DFT results

With HSE06 hybrid DFT, we obtain for Ti₂N₂S (space group Cmc2₁, orthorhombic) a theoretical band gap of 2.1 eV.